PaMoO<sub>5</sub> in C2/c was studied in r²SCAN, where its electron density of states mass equals 7.3 m_e, its effective density of conduction states at 300 K equals 4.9e+20 per cm³, its distance to the next conduction band of its spin equals 0.00 eV, its hole mass equals 2.2 m_e, its hole density of states mass equals 4.9 m_e and its effective density of valence states at 300 K equals 2.8e+20 per cm³.